Computed values

HSE06 ΔSCF on r2SCAN+rVV10 geometries run on HfO2(-111) (monoclinic, hydroxylated, 2.3 terminal OH + 2.3 bridging OH + 2.3 H2O per nm²), O atom (bonded to Ru, and to Hf of the surface) of intact adsorbed RuO4, coverage 0.76 per nm² (remark: not checked against measurements; a bond of the surface opens; less sure, as electrons probably drifted into a level that the hole pulls down) finished: O 1s core-electron binding energy shift (ΔCEBE) relative to O bound to Ru in an isolated RuO4 molecule = -4.02 eV
PBEsol ΔSCF on r2SCAN+rVV10 geometries run on clean (111) surface of palladium, O atom (bonded to H and C, and to Pd of the surface) of intact adsorbed MeOH, coverage 0.95 per nm² (remark: not checked against measurements) finished: core-level O 1s binding-energy shift (relative to O bonded to H and C in gaseous MeOH, after adding the adsorbate-free surface's work function) = -1.23 eV
r2SCAN ΔSCF on r2SCAN+rVV10 geometries run on SiO2(101) (α-cristobalite, OSiMe3: 2.4 nm⁻², OH: 2.4 nm⁻²), O atom (in a molecule with no bond to the surface; bonded to C and Si; one of 3 alike) of intact adsorbed Si(nPr)(OMe)3, coverage 0.61 per nm² (remark: not checked against measurements; one of several forms of this termination) finished: core-level O 1s binding-energy shift (relative to O bonded to C and Si in gaseous Si(nPr)(OMe)3) = -0.41 eV, initial-state part of the O 1s shift (relative to O bonded to C and Si in gaseous Si(nPr)(OMe)3) = 0.41 eV, final-state (screening) part of the O 1s shift (relative to O bonded to C and Si in gaseous Si(nPr)(OMe)3) = -0.82 eV
r2SCAN ΔSCF run on rutile GeO2, scandium on the germanium site, charge -1, atom: O with 2 Ge at 1.84 Å and 1 Sc at 2.03 Å, 2.0 Å from the defect (remark: such values missed their lab check) finished: O 1s binding energy shift with respect to the pristine bulk = -0.99 eV, O 1s initial-state CLS vs. defect-free bulk = -1.11 eV, final-state contribution to the O 1s core-level shift relative to the perfect crystal = 0.12 eV
r2SCAN ΔSCF on HSE06 geometries run on bilayer model 2 of a-SiO2 on top of a-InGaZnO4, O atom (bonded to 2 Ga at 1.90 to 1.94 Å, 1 In at 2.17 Å and 1 Zn at 2.28 Å; 2.9 Å from the defect's centre; 1.7 Å into the amorphous InGaZnO4 from the interface) at an O vacancy with added N (charge -1; 2.2 Å into the amorphous InGaZnO4 from the interface) in a stack (remark: atoms' shifts narrowly missed their lab check; one small model of the interface; includes a wider rearrangement of the stack) finished: core-level shift (CLS) of O 1s from its mean binding energy inside the pristine (defect-free) amorphous InGaZnO4 = -0.20 eV
HSE06 ΔSCF run on a-ZrO2 on a-Al2O3, O atom (bonded to 1 Al at 1.82 Å and 2 Zr at 2.08 to 2.13 Å; 2.5 Å from the defect's centre; at the interface) at an O vacancy (charge 0; 1.8 Å into the amorphous ZrO2 from the interface) in a stack (remark: atoms' shifts narrowly missed their lab check; one small model of the interface) finished: change in the same atom's O 1s binding energy on introducing the defect = 0.06 eV
PBEsol ΔSCF on r2SCAN+rVV10 geometries run on clean (100) surface of copper, O atom (bonded to H and C, and to Cu of the surface; donating an H bond to O) of intact adsorbed acetylacetone (enol), coverage 0.99 per nm² (remark: not checked against measurements) finished: core-level O 1s binding-energy shift (relative to O bonded to H and C in gaseous Hacac, after adding the adsorbate-free surface's work function) = -1.82 eV
PBEsol ΔSCF on HSE06 geometries run on a-HfO2 on a-SiO2, added O atom (bonded to 1 Si at 1.62 Å and 2 Hf at 2.04 to 2.29 Å; 1.1 Å into the amorphous HfO2 from the interface) at interstitial O (charge -2; 1.1 Å into the amorphous HfO2 from the interface) in a stack (remark: atoms' shifts narrowly missed their lab check; one small model of the interface) finished: core-level shift (CLS) of O 1s from its mean binding energy inside the pristine (defect-free) amorphous HfO2 = -0.42 eV, initial-state (IS) core-level shift ΔEIS of O 1s, with the mean binding energy inside the defect-free amorphous HfO2 taken as zero = -1.08 eV, final-state contribution to the O 1s core-level shift relative to the mean line inside defect-free amorphous HfO2 = 0.66 eV
PBEsol ΔSCF on r2SCAN+rVV10 geometries run on hydroxylated α-Al2O3(0001) slab carrying 15.3 bridging OH groups per square nanometer of surface, O atom (in C2H6AlO; bonded to C and Al; accepting an H bond from O) of the adsorbed product of the step O-AlMe2* + H2O2 → O-AlMe(OMe)* + H2O (earlier: AlMe3 monomer binds at O-H and loses Me as CH4), coverage 0.73 per nm² (remark: not checked against measurements; the product may have lower forms) finished: O 1s CLS vs. gaseous H2O2 (O site bonded to H and O) = -5.40 eV
r2SCAN ΔSCF run on In-Ga-Zn oxide (amorphous, 1:1:2 metal atomic ratio), O atom (neighbours Zn at 1.87 Å (which has 3 O), Zn at 1.96 Å (4 O), Zn at 1.97 Å (5 O), In at 2.26 Å (5 O); 2.96 Å from the defect) at an O vacancy (charge +2; the missing O was bonded to 1 Ga and 2 Zn; nearest metals Zn at 2.4 Å, Zn at 2.5 Å, Ga at 3.0 Å, Zn at 3.1 Å and Ga at 3.3 Å) (remark: not checked against measurements; a learned potential made the glass; without the cell's charged background, about 0.2 eV higher per unit of positive charge) finished: EB(O 1s) − ⟨EB(O 1s, defect-free film)⟩ = 0.51 eV
r2SCAN ΔSCF on HSE06 geometries run on polar-oriented GaN with SiO2 overlayers, O atom (bonded to 1 H at 0.97 Å, 1 Si at 1.69 Å and 1 Ga at 1.95 Å; bonded to the added H; 2.9 Å into the amorphous SiO2 from the interface at the N face (000-1) of GaN) at interstitial H (charge +1; 3.4 Å into the amorphous SiO2 from the interface at the N face (000-1) of GaN) in a stack (remark: atoms' shifts narrowly missed their lab check; one small model of the interface) finished: change in the same atom's O 1s binding energy on introducing the defect = 3.82 eV
r2SCAN ΔSCF on HSE06 geometries run on amorphous Al2O3 on amorphous In3GaZn2O8, O atom (bonded to 1 Ga at 1.84 Å and 2 In at 2.15 to 2.18 Å; 5.1 Å from the defect's centre; 1.3 Å into the amorphous In3GaZn2O8 from the interface) at an O vacancy (charge 0; 1.1 Å into the amorphous In3GaZn2O8 from the interface) in a stack (remark: atoms' shifts narrowly missed their lab check; one small model of the interface; includes a wider rearrangement of the stack; atoms move off their sites) finished: change in the same atom's O 1s binding energy on introducing the defect = -0.04 eV